{"formula": "reaction Mo(NH3)Cp2* → Mo(NH3)(Cp)* + (Cp)* on Mo/N-terminated β-Mo2N(001)", "xc": "harmonic transition-state theory on optB88-vdW//rev-vdW-DF2", "remark": "the same calculation in rev-vdW-DF2 missed its lab check on barriers; the barrier may be far too high, as the path may not begin at the reactant's lowest pose; no saddle was found on the path", "log10 k_b (s⁻¹ per site, unit coverages) at 300 °C": 10.1}
{"formula": "bare tetragonal SrTiO3(001), TiO2-ended", "case": "ordered monolayer of the thiol C4H10S (R-SH → RS* + H*, R = butyl, H* on a surface anion), 3.3 molecules per nm², 1 per cell", "xc": "rev-vdW-DF2", "remark": "this kind of calculation missed its lab check; such tilts were far too large", "tilt angle of the tails relative to the surface normal [degrees]": 42}
{"formula": "hexagonal lanthanum oxide", "case": "Al–H complex (Al(La)–H(i)), charge +1, C1 but nearly Cs symmetry, atom: the defect's Al, with 4 O as neighbours", "xc": "DFT (r2SCAN)", "Einstein frequency along the stiffest axis (all other atoms fixed) [1/cm]": 524, "Einstein-oscillator wavenumber ν̃_E for one atom vibrating along its second-stiffest axis in an otherwise rigid lattice [1/cm]": 498, "ν̃_E (softest axis, all other atoms fixed) [1/cm]": 468}
{"formula": "amorphous indium-zinc oxide (1:2 In:Zn)", "case": "O atom (bonded to 2 In and 2 Zn; 2.63 Å from the defect) at an O vacancy (charge +2; the missing O was bonded to 4 Zn; nearest metals Zn at 2.0 Å, Zn at 2.1 Å, Zn at 2.3 Å, Zn at 2.5 Å and Zn at 3.5 Å)", "xc": "DFT (r2SCAN)", "remark": "such values missed their lab check; a learned potential made the glass; includes a lasting rearrangement of the glass", "¹⁷O C_Q [MHz]": -1.92, "quadrupolar asymmetry parameter η_Q": 0.51}
{"formula": "Ge(100) (2×1) dimer surface, one SH and one H per dimer, SH on the same-side atom of successive dimers", "case": "reaction S-H* + Ti(NMe2)4 → S-Ti(NMe2)3* + HNMe2 (first ligand exchange), 1.28 nm² cell", "xc": "r²SCAN+rVV10", "remark": "not checked against measurements", "reactant adsorption energy (negative if bound) [eV]": -0.76, "energy of the separated products relative to the separated reactants [eV]": -0.87, "reaction energy ΔE, separated reactants → separated products, at the most favorable site found [eV]": -1.14, "E_rxn with the gaseous product still adsorbed, relative to the separated reactants [eV]": -1.42, "product desorption energy [eV]": 0.55}
{"formula": "aqueous conversion of [Bi(C6H5O2)(H2O)6]²⁺ (distorted pentagonal bipyramidal, singlet, ligand bound by 1 phenolic O, protonated at phenolic O) to [Bi(C6H5O2)(H2O)5]²⁺ (pentagonal bipyramidal, singlet, ligand bound by 1 phenolic O and 1 phenolic OH, protonated at coordinated phenolic O)", "case": "balanced by liquid water; ligand, in any protonation state: catecholate", "xc": "LC-ωPBE-D3(BJ)/SMD//B3LYP-D4 with no outer waters", "remark": "not checked against measurements", "change in standard Gibbs free energy at 25 °C [kJ/mol]": -17.5}
{"formula": "Nb on Mo's site beside Cl on S's site in free-standing monolayer 2H-MoS2", "xc": "rev-vdW-DF2", "remark": "not checked against measurements", "E_bind (neutral defects, isolated defects minus complex) [eV]": 1.80}
{"formula": "3C-gallium phosphide", "case": "Si–Te complex (Si(Ga)–Te(P)), in its lowest form at each charge", "xc": "hybrid DFT (HSE06)", "remark": "the pair may not be bound; not checked against measurements", "variation in defect formation energy with Fermi level at the top of the valence band, charge state +2, isotropic volume change of -1.5% [meV]": 121, "variation in defect formation energy with Fermi level at the top of the valence band, charge state +2, isotropic volume change of +1.5% [meV]": -118, "change in defect formation energy at -2% biaxial strain in the (001) plane, most favorable orientation, charge state +2, Fermi level at the VBM [meV]": 343, "change in defect formation energy at +2% biaxial strain in the (001) plane, most favorable orientation, charge state +2, Fermi level at the VBM [meV]": 91, "change in defect formation energy at -1% strain under uniaxial stress along [110] for charge state +2, most favorable orientation, Fermi level at the VBM [meV]": 160, "change in defect formation energy at +1% strain under uniaxial stress along [110] for charge state +2, most favorable orientation, Fermi level at the VBM [meV]": 19}
{"formula": "nitrogen vacancy near the Si2N2O/Si(001) interface", "case": "0.2 Å into the Si from interface 1", "xc": "hybrid DFT (HSE06)", "remark": "one site in one model; shallow levels aren't counted; the defect moves or rebonds away from this site", "thermodynamically stable charge state with the Fermi level at the Si valence band maximum [e]": 1, "thermodynamically stable charge state for E_F at the Si CBM [e]": -1}
{"formula": "amorphous Al2O3 on amorphous InGaZnO4", "case": "Al atom (bonded to 4 O at 1.77 to 1.85 Å and 1 Cl at 2.36 Å; bonded to the added Cl; 0.3 Å into the amorphous InGaZnO4 from the interface) at an O vacancy with added 2 Cl (charge 0; 0.4 Å into the amorphous InGaZnO4 from the interface) in a stack", "xc": "PBEsol ΔSCF on HSE06 geometries", "remark": "atoms' shifts narrowly missed their lab check; one small model of the interface; includes a wider rearrangement of the stack; the frozen core made Al's shifts 12% off in test molecules", "Al 2p core-level shift relative to the same atom in the defect-free structure [eV]": 0.15, "initial-state part of the defect-induced Al 2p BE shift (same atom, with vs. without the defect) [eV]": 0.23, "screening part of the defect-induced Al 2p core-level shift (same atom, with vs. without the defect) [eV]": -0.08}
{"formula": "Al(iPr-amd)(CH3)2 adsorbed on Al-terminated NiAl(100)", "case": "iPr-amd: N,N'-diisopropylacetamidinate", "xc": "rev-vdW-DF2", "remark": "some starts fell apart, so it may be short-lived", "minimum Al(ads)-Al(surf) bond distance [Å]": 2.64, "minimum bond length from adsorbed-species carbon to surface aluminum [Å]": 2.12, "minimum bond length from adsorbed-species nitrogen to surface aluminum [Å]": 2.01, "longest Al–C bond in the adsorbed species [Å]": 2.18, "d_max(C-C) within the adsorbate [Å]": 1.54, "longest C–N bond in the adsorbed species [Å]": 1.54}
{"formula": "the gas-phase reaction Ag(hfac)(CNMe) → Ag(hfac) + CNMe", "case": "CNMe: methyl isocyanide, hfac: hexafluoroacetylacetonato", "xc": "a collision-limit estimate on ωB97M-V//PBE0-D3(BJ)", "remark": "not checked against measurements", "upper-bound log10 k(p→∞) at 200 °C, with k in s⁻¹": 2.6}
{"formula": "As substituting for Si at the metastable form of the coincidence interface of Si-terminated NiSi2(111) with O-terminated α-quartz SiO2(0001)", "case": "one solute atom per 0.88 nm², matched at 7:4 surface cells, rotated by 19.1°, SiO2 strained by 2.4% and 2.4%", "xc": "DFT (r2SCAN)", "remark": "not checked against measurements; an idealized interface, with no sites tried inside the SiO2; the partner has distorted; the clean interface may be only metastable; the fracture surfaces are metastable; the conductor would break within itself first; the bare oxygen-rich face may have a lower form", "free-surface segregation energy from a substitutional site in bulk NiSi2 (negative if bound), solute on the NiSi2 fracture surface [eV]": -1.93}
{"formula": "wurtzite GaN", "sg": "P63mc", "case": "As on N's site next to Zn on Ga's site, charge +1", "xc": "DFT (r2SCAN)", "remark": "the ground state's spin is unsure", "avg. Bader charge (3 N sites, 2.4 Å from defect center) [e]": -1.53, "avg. Bader charge (3 Ga sites, 2.9 Å from defect center) [e]": 1.43, "Bader effective charge of an individual N atom at a distance of 3.2 Å from the defect center [e]": -1.60, "avg. Bader charge (3 Ga sites, 3.3 Å from defect center) [e]": 1.63, "avg. Bader charge (2 Ga sites, 3.6 Å from defect center) [e]": 1.61, "avg. Bader charge (2 Ga sites, 3.8 Å from defect center) [e]": 1.60}
{"formula": "α-Al2O3", "sg": "R-3c", "case": "Ca on Al's site next to Cl on O's site, charge +2, spin 1, about C1 symmetry, nucleus: Cl with 3 Al at 2.14 to 2.25 Å and 1 Ca at 2.50 Å, part of the defect, 6.03 Å from the atom with the most spin", "xc": "hybrid DFT (HSE06)", "remark": "the isotropic part lacks core polarization; in a test radical the isotropic part was over 25% off the all-electron value", "Fermi contact term for ³⁵Cl [MHz]": 0.73, "anisotropic HFCC b for ³⁵Cl (A∥ = a_iso + 2b) [MHz]": 0.88}
{"formula": "α-cristobalite SiO2(101) with 4.9 single silanols per nm²", "case": "reaction O-GeCl3* + NH3 → O-GeCl2(NH2)* + HCl (co-reactant's ligand exchange; following O-H* + GeCl4 → O-GeCl3* + HCl; the grafted Ge is bonded to one O of the surface), 1.63 nm² cell", "xc": "transition-state theory on HSE06-D3(BJ)//r²SCAN+rVV10 with a ωB97M-V cluster correction", "remark": "r2SCAN+rVV10 missed its lab check on barriers; the products lie above the transition state", "log10(k_f/s⁻¹) at 300 °C starting from the adsorbed pre-reaction complex": 6.3, "log10(k_f/s⁻¹) at 400 °C starting from the adsorbed pre-reaction complex": 7.2}